DFT results

DFT (PBEsol) gives In-doped wurtzite Al₀.₈₃Sc₀.₁₇N with In on 8.33% of cation sites (stress-free, Al₃₆Sc₈In₄N₄₈ SQS supercell, one configuration, monodomain) (remark: not checked against measurements) a piezoelectric tensor element e33 of 1.89 C/m², a piezoelectric tensor element e31 of -0.68 C/m², a piezoelectric tensor element e15 of -0.33 C/m² and an effective e31 of a clamped film of -1.55 C/m².
binary-encounter-Bethe (BEB) theory on Hartree-Fock orbitals with an ωB97M-V threshold predicts that gaseous SF3Cl (name: chlorotrifluorosulfur) (remark: not checked against measurements) has an electron-impact ionisation rate coefficient for Maxwellian electrons at kT = 2 eV of 4e-17 m³/s, an electron-impact ionisation rate coefficient for Maxwellian electrons at kT = 3 eV of 5.2e-16 m³/s, an electron-impact ionisation rate coefficient for Maxwellian electrons at kT = 5 eV of 5e-15 m³/s and an electron-impact ionisation rate coefficient for Maxwellian electrons at kT = 10 eV of 3.6e-14 m³/s.